DFT results

[HSE06] tetragonal strontium nickel tungstate(100) surface, top layer O, then O, from the bulk band edges: electron affinity = 2.8 eV
[r2SCAN+rVV10 with HSE06 band edges] Bi3SbTe6 (R-3m), Br replacing Te (Br_Te), site 3a at 0 0 0: (+1/0) donor level above the valence band = 0.71 eV, (+1/0) donor level below the conduction band = 0.00 eV
[r2SCAN with HSE06 band edges] Pr2O2Te (I4/mmm), Te vacancy (remark: further charges may be stable): emission bandwidth at 300 K for hole capture by a center of charge +1 = 0.38 eV
[HSE06] Na3DyCl6 (P2_1/c), Mg replacing Na (Mg_Na) (remark: further charges may be stable; 4f levels left out): (+1/-1) transition level above the valence band = 6.07 eV, (+1/-1) transition level below the conduction band = 0.69 eV
[r²SCAN] chromium titanium aluminium carbide(10-10) surface (P6_3/mmc), top layer 0.5 Al (out of TiAl), then Cr (out of CrC), C (out of CrC), TiAl0.5 (out of TiAl) and CrC: vacuum work function = 4.3 eV
[HSE06] CsYCdSe3 (Cmcm), Se vacancy, site 8f at 0 0.38 0.54 (remark: further charges may be stable): (+2/+1) double donor level above the valence band = 1.11 eV, (+2/+1) double donor level below the conduction band = 2.03 eV, (+1/0) donor level above the valence band = 1.26 eV, (+1/0) donor level below the conduction band = 1.88 eV
[r²SCAN] c-diindium trioxide, C-Ge pair (C_O–Ge_In) (remark: the host may rearrange around C_O–Ge_In(+5); C_O–Ge_In(+5) may not be converged): metastable (+6/+5) transition level above the valence band = -0.23 eV, metastable (+5/+4) transition level above the valence band = 0.82 eV
[r²SCAN] MnFe4B2P(110) surface (I4/mcm), top layer half a layer of Fe, then B: vacuum work function = 4.5 eV
[r²SCAN] RhRuS4(001) surface (P2_1/c), top layer 2 S, then RhRu: mean of the two principal surface stresses (tension positive) = 1.9 N/m
[r²SCAN] SrCoZn2Ga(100) surface (P4/mmm), top layer half a layer of SrZn, then CoZnGa: mean of the two principal surface stresses (tension positive) = 0.8 N/m
[HSE06] Li5TaO5 (C2/m), Ti on Ta's site: (+1/-1) transition level above the valence band = 1.12 eV, (+1/-1) transition level below the conduction band = 4.24 eV, (-1/-2) double acceptor level above the valence band = 5.36 eV, (-1/-2) double acceptor level below the conduction band = 0.01 eV
[r2SCAN+U] Ruddlesden-Popper Sr2MnO4(001) surface, top layer O, then Sr: theoretical surface bandgap Eg = 1.22 eV
[HSE06] gillespite II (BaFeSi4O10), (001) slab, top layer Ba, then 2 O, from the bulk band edges: electron affinity = -0.4 eV
[HSE06] BaMg5Bi4 (P-3m1), La replacing Ba (La_Ba): (+1/0) donor level above the valence band = 0.59 eV, (+1/0) donor level below the conduction band = 0.00 eV
[r²SCAN] Mg3RhPd2(100) surface (P4/mmm), top layer 3 Mg, then RhPd2: vacuum work function = 3.0 eV
[r2SCAN+rVV10] Ag2MgGeTe4(110) surface (I-42m), top layer Te, then 2 Ag, from the bulk band edges: electron affinity = 5.2 eV